First-principles data

According to ωB97M-V//ωB97X-D3(BJ), the gas-phase dissociative ionization e⁻ + AsCl2(NEt2) → AsCl2 + NEt2⁺ (rearranged) + 2 e⁻ (remark: not checked against measurements) has a thermochemical onset at 0 K of 7.61 eV.

According to PBE0-D3(BJ)//ωB97X-D3(BJ), the gas-phase dissociative ionization e⁻ + Nb(NtBu)Br3 → NbBr3⁺ + NtBu + 2 e⁻ (remark: not checked against measurements) has a thermochemical onset at 0 K of 13.26 eV.

According to B2GP-PLYP-D3(BJ)//ωB97X-D3(BJ), the Cl⁻ + SnCl(AsH<sub>3</sub>)⁺ ion-pair channel of gas-phase SnCl<sub>2</sub>(AsH<sub>3</sub>) under electron impact (remark: not checked against measurements) has a thermochemical onset at 0 K of 6.81 eV.

According to PBE0-D3(BJ)//ωB97X-D3(BJ), the gas-phase dissociative ionization e⁻ + Ni(OH)2 → Ni(OH) + OH⁺ + 2 e⁻ (remark: not checked against measurements) has a thermochemical onset at 0 K of 16.99 eV.

At the CCSD(T)//ωB97X-D3(BJ) level, the gas-phase ion-pair formation e⁻ + iPrCpH → C7H9⁺ (SMILES C[CH]C1=CC=CC1) + CH3⁻ + e⁻ (parent molecule: 1-isopropylcyclopentadiene) (remark: not checked against measurements) shows a thermochemical onset at 0 K of 9.50 eV.

At the B2GP-PLYP-D3(BJ)//ωB97X-D3(BJ) level, the gas-phase dissociative ionization e⁻ + FeF(CO) → Fe(CO)⁺ + F + 2 e⁻ (remark: not checked against measurements; spin-contaminated) shows a thermochemical onset at 0 K of 12.35 eV.

At the CCSD(T)//ωB97X-D3(BJ) level, the gas-phase dissociative ionization e⁻ + VO(OMe) → V(OMe)⁺ + O + 2 e⁻ (remark: not checked against measurements; some of this molecule's thresholds have a large triples correction) shows a thermochemical onset at 0 K of 13.08 eV.

According to PBE0-D3(BJ)//ωB97X-D3(BJ), the gas-phase dissociative electron attachment e⁻ + SnMe3(NCO) → SnMe3⁻ + NCO (remark: not checked against measurements) has a thermochemical onset at 0 K of 2.66 eV.

At the ωB97M-V//ωB97X-D3(BJ) level, the gas-phase dissociative ionization e⁻ + IrHF2 → IrHF⁺ + F + 2 e⁻ (remark: not checked against measurements) shows a thermochemical onset at 0 K of 14.08 eV.

According to r2SCAN-D4//ωB97X-D3(BJ), the dissociative (e,2e) reaction of gas-phase Sn(OAc)<sub>2</sub> leading to neutral Sn(OAc) and structurally rearranged OAc⁺ (remark: not checked against measurements) has a thermochemical onset at 0 K of 11.92 eV.

At the r2SCAN-D4//ωB97X-D3(BJ) level, the reaction SnH<sub>3</sub>Cl(g) + e⁻ → SnH<sub>2</sub>Cl(g) + H⁻(g) (remark: not checked against measurements) shows a thermochemical onset at 0 K of 2.34 eV.

According to r2SCAN-D4//ωB97X-D3(BJ), the gas-phase dissociative electron attachment e⁻ + BeMe → Be + CH3⁻ (remark: not checked against measurements) has a thermochemical onset at 0 K of 2.51 eV.

According to CCSD(T)//ωB97X-D3(BJ), the gas-phase dissociative ionization e⁻ + AlH3(PH3) → AlH2(PH3) + H⁺ + 2 e⁻ (remark: not checked against measurements) has a thermochemical onset at 0 K of 17.18 eV.

At the B2GP-PLYP-D3(BJ)//ωB97X-D3(BJ) level, the gas-phase ion-pair formation e⁻ + AlMe2(acac) → AlMe(acac)⁺ + CH3⁻ + e⁻ (acac: acetylacetonato) (remark: not checked against measurements) shows a thermochemical onset at 0 K of 8.59 eV.

According to CCSD(T)//ωB97X-D3(BJ), the gas-phase dissociative ionization e⁻ + AlMe(tBu) → AlMe⁺ + tBu + 2 e⁻ (remark: not checked against measurements) has a thermochemical onset at 0 K of 9.18 eV.

According to PBE0-D3(BJ)//ωB97X-D3(BJ), the reaction ZrH<sub>3</sub>Cl(g) + e⁻ → ZrH<sub>2</sub>Cl(g) + H⁻(g) (remark: not checked against measurements; a structure keeps a stray imaginary mode) has a thermochemical onset at 0 K of 2.34 eV.

According to CCSD(T)//ωB97X-D3(BJ), the gas-phase dissociative ionization e⁻ + TiCl2(NH2)2 → TiCl(NH2)2 + Cl⁺ + 2 e⁻ (remark: not checked against measurements; some of this molecule's thresholds have a large triples correction) has a thermochemical onset at 0 K of 17.26 eV.

At the CCSD(T)//ωB97X-D3(BJ) level, the gas-phase ion-pair formation e⁻ + iPrNH2 → iPr⁺ + NH2⁻ + e⁻ (parent molecule: isopropylamine) (remark: not checked against measurements) shows a thermochemical onset at 0 K of 10.29 eV.

At the CCSD(T)//ωB97X-D3(BJ) level, the gas-phase dissociative electron attachment e⁻ + PCl2(SMe) → PCl(SMe)⁻ + Cl (remark: not checked against measurements) shows a thermochemical onset at 0 K of 1.45 eV.

At the B2GP-PLYP-D3(BJ)//ωB97X-D3(BJ) level, the gas-phase EI fragmentation of Ga(allyl) giving Ga⁺ + allyl• + 2e⁻ (remark: not checked against measurements) shows a thermochemical onset at 0 K of 8.27 eV.

At the r2SCAN-D4//ωB97X-D3(BJ) level, the gas-phase ion-pair formation e⁻ + SiMe3(Me-amd) → SiMe2(Me-amd)⁺ + CH3⁻ + e⁻ (Me-amd: N,N'-dimethylacetamidinato) (remark: not checked against measurements) shows a thermochemical onset at 0 K of 7.51 eV.

According to CCSD(T)//ωB97X-D3(BJ), the gas-phase dissociative electron attachment e⁻ + GeMe2(SiH3) → GeMe2⁻ + SiH3 (remark: not checked against measurements) has a thermochemical onset at 0 K of 1.37 eV.

At the B2GP-PLYP-D3(BJ)//ωB97X-D3(BJ) level, the gas-phase dissociative electron attachment e⁻ + BBr3(thf) → BBr3⁻ + THF (thf: tetrahydrofuran) (remark: not checked against measurements) shows a thermochemical onset at 0 K of 0.01 eV.

According to r2SCAN-D4//ωB97X-D3(BJ), the gas-phase dissociative ionization e⁻ + SCl2 → SCl⁺ + Cl + 2 e⁻ (remark: not checked against measurements) has a thermochemical onset at 0 K of 12.04 eV.

According to B2GP-PLYP-D3(BJ)//ωB97X-D3(BJ), the gas-phase dissociative ionization e⁻ + ZrMe(OMe) → ZrMe⁺ + OCH3 + 2 e⁻ (remark: not checked against measurements; a ground state's spin is unsure) has a thermochemical onset at 0 K of 11.18 eV.

At the CCSD(T)//ωB97X-D3(BJ) level, O atom elimination from OsO<sub>2</sub>Cl<sub>2</sub> upon gas-phase electron capture to leave the OsOCl<sub>2</sub>⁻ anion (remark: not checked against measurements; a large triples correction) shows a thermochemical onset at 0 K of 2.38 eV.

According to PBE0-D3(BJ)//ωB97X-D3(BJ), dissociative ionization of gas-phase RhClBr by electron impact to give RhBr⁺ + Cl + 2e⁻ (remark: not checked against measurements) has a thermochemical onset at 0 K of 11.80 eV.

According to B2GP-PLYP-D3(BJ)//ωB97X-D3(BJ), the gas-phase dissociative electron attachment e⁻ + TiOI → TiI + O⁻ (remark: not checked against measurements) has a thermochemical onset at 0 K of 5.89 eV.

At the B2GP-PLYP-D3(BJ)//ωB97X-D3(BJ) level, the Br⁻ + RhBr⁺ ion-pair channel of gas-phase RhBr<sub>2</sub> under electron impact (remark: not checked against measurements) shows a thermochemical onset at 0 K of 7.93 eV.

According to PBE0-D3(BJ)//ωB97X-D3(BJ), the H⁻ + BH(SiH<sub>3</sub>)⁺ ion-pair channel of gas-phase BH<sub>2</sub>(SiH<sub>3</sub>) under electron impact (remark: not checked against measurements) has a thermochemical onset at 0 K of 11.23 eV.

At the B2GP-PLYP-D3(BJ)//ωB97X-D3(BJ) level, the gas-phase dissociative electron attachment e⁻ + ZnCl2(OMe2) → ZnCl2⁻ + Me2O (remark: not checked against measurements) shows a thermochemical onset at 0 K of -0.31 eV.

According to PBE0-D3(BJ)//ωB97X-D3(BJ), the reaction MoCl<sub>3</sub>I(g) + e⁻ → MoCl<sub>2</sub>I(g) + Cl⁻(g) (remark: not checked against measurements) has a thermochemical onset at 0 K of -0.04 eV.